Computed values

With r2SCAN+rVV10, we obtain for one Cr atom on free-standing pristine monolayer 1H-WSe2, at 6% biaxial tension (at its adsorption site) a q_Bader(Cr) of 0.85 e, a d_min(Cr–Se) of 2.51 Å and a d_min(Cr–W) of 2.91 Å.

With r²SCAN, we obtain for Cr diffusing by the vacancy mechanism in tungsten carbide (P-6m2) (W-site substitutional–vacancy pair, vacancy also on the W site) a q_Bader(Cr) at the transition state of 1.21 e, a magnetic moment of Cr at the transition state of 1.24 μB, a relaxation volume at the saddle point of -2.6 Å^3 and a minimum Cr-C distance at the transition state of 2.15 Å.

Calculations on Cr diffusing by the vacancy mechanism in purple gold (Fm-3m) (Al-site substitutional–vacancy pair, vacancy also on the Al site) with r²SCAN yield a net atomic charge of Cr from Bader analysis, lowest-energy state of 0.62 e, a Cr magnetic moment in the lowest-energy configuration of 3.37 μB, a ground-state relaxation volume of -3.8 Å^3, a d_min(Cr-Al) in the lowest-energy configuration of 2.66 Å and a d_min(Cr-Au) in the lowest-energy configuration of 2.85 Å.